{"compound": "Y3As2Bi", "space_group": "P-3m1, trigonal", "method": "HSEsol", "average DOS within approximately ±0.4 eV of the Fermi level [states/eV per atom]": 0.139}
{"compound": "Ca5As4P4", "space_group": "C2/m, monoclinic", "system": "neutral interstitial Li atom (Li_i), 26-atom cell, from the pure elements", "method": "PET-OMat-S+D3(BJ) (machine-learned potential)", "defect formation enthalpy ΔHf [eV]": -0.17}
{"compound": "AgScGe(11-20) surface", "space_group": "P-6m2, hexagonal", "system": "4.3 Å film", "method": "vdW-DF-cx", "remark": "doubtful: it includes the strain energy of another functional's geometry", "surface formation energy [J/m²]": 1.38}
{"compound": "VMn2Al5", "space_group": "I4/mmm", "method": "DFT (r2SCAN)", "remark": "doubtful", "magnetic moment per atom [μB per atom]": 0.55}
{"compound": "Ag4TeSeS6", "space_group": "P1", "method": "DD-r2SCANH", "calculated bandgap [eV]": 2.51}
{"compound": "Al3GaAs2Sb2", "space_group": "P3m1, trigonal", "method": "DFT-PBEsol", "elastic stiffness c44 [GPa]": 25.78, "Poisson's ratio from the Hill-averaged bulk and shear moduli": 0.277, "theoretical Vickers hardness (Hv, empirical model) [GPa]": 4.689, "vL (polycrystal) [km s⁻¹]": 4.808, "transverse wave speed cT in a polycrystalline solid [km s⁻¹]": 2.668, "ΘD (elastic) [K]": 299.1}
{"compound": "Ga8Ag3Y3", "space_group": "C2/m, monoclinic", "system": "Lu substitutional on Y (Lu_Y) (17-fold site), 1 in 6", "method": "hybrid DFT (HSE06)", "substitution energy E_sub [eV]": 0.36}
{"compound": "Ga5Zn2Ti5", "space_group": "C2/m, monoclinic", "system": "neutral Zn vacancy (V_Zn), 36-atom cell, from the pure elements", "method": "DFT-PBEsol", "defect formation enthalpy ΔHf [eV]": 1.33}
{"compound": "Bi2In3Ba(110) surface", "space_group": "C2/m, monoclinic", "system": "5.3 Å film", "method": "hybrid DFT (HSE06)", "average DOS within approximately ±0.2 eV of the Fermi level [states/eV per atom]": 0.301}
{"compound": "Ni7Co4Fe(001) surface", "space_group": "P-1, triclinic", "system": "12.0 Å film", "method": "DFT (LDA)", "workfunction [eV]": 5.22}
{"compound": "CdCs2GeSO3", "space_group": "P1, triclinic", "method": "MACE-MPA-0 (machine-learned potential)", "Hill shear modulus [GPa]": 13.14, "E_Hill [GPa]": 34.88, "maximum zone-centre phonon frequency ω_max of the modelled cell [cm⁻¹]": 686.1, "mixing energy relative to Cs2CdGeO4 and Cs2CdGeS4 in the I-4 structure [meV/atom]": 19.41, "Poisson's ratio from the Hill-averaged bulk and shear moduli": 0.328, "vL (polycrystal) [km s⁻¹]": 3.310}
{"compound": "In3PAs2(10-10) surface", "space_group": "P-3m1, trigonal", "system": "3.4 Å film", "method": "hybrid DFT (HSE06)", "remark": "doubtful: it includes the strain energy of another functional's geometry", "surface formation energy [J/m²]": 0.47}